{"formula": "MnFeSn2", "sg": "Fm-3m", "xc": "WC", "volume per atom [Å³/atom]": 16}
{"formula": "Ca2Si3", "sg": "C2/m", "xc": "r2SCAN", "mean first-shell distance at the Si site [angstrom]": 2.340}
{"formula": "ZrNiO3", "sg": "R-3", "xc": "PBEsol", "magnetic moment [μB per atom]": 0.4}
{"formula": "InAl3As4", "sg": "I-42m", "case": "on the lattice of InAl3P4", "xc": "DD-RSH-CAM", "calculated energy band gap [eV]": 2.0}